Calculated properties

crystal; method; remark; thermochemical threshold at 0 K [eV]
gas-phase ion-pair formation e⁻ + Mo(MeCp)(NO) → Mo(MeCp)⁺ + NO⁻ + e⁻; ωB97M-V//ωB97X-D3(BJ); "not checked against measurements; a ground state's spin is unsure"; 8.66